{"compound": "Hf4Zr4C4N", "space_group": "C2/m", "method": "HSE", "ΔH_mix relative to Hf8C4N (R-3m) and Zr8C4N (R-3m) [meV per atom]": -1.958}
{"compound": "Zr7HfC4N", "space_group": "No. 160", "method": "HSE", "ΔH_mix relative to Hf8C4N (R-3m) and Zr8C4N (R-3m) [meV per atom]": -1.165}